Crystal, Symmetry, Functional, Formation energy from the elements [eV/atom]
rhombohedral Ca2RhCu3, "R-3m, No. 166", r2SCAN, -0.26
Ti3SiO, Cmcm, r2SCAN, -1.60
FeCo2Sn3, Pmma, r2SCAN, 0.07
orthorhombic Fe6SiB2, "Immm, No. 71", r2SCAN, -0.18
monoclinic Ba2CrO4, "P2_1/c, No. 14", r2SCAN, -2.79
rhombohedral BiInO2, "R-3m, No. 166", r²SCAN+rVV10, -1.41
tetragonal LaCo2Ge2, "I4/mmm, No. 139", r2SCAN, -0.54
rhombohedral CuTaO3, "R-3c, No. 167", r²SCAN+U, -2.36
tetragonal In4AsP3, "I-42m, No. 121", r2SCAN, -0.38
Ti8Nb, C2/m, r2SCAN, 0.03
orthorhombic MgSiN2, Pna21, r2SCAN, -1.37
monoclinic Ag2B2Se3S, "C2, No. 5", HSE06, -0.19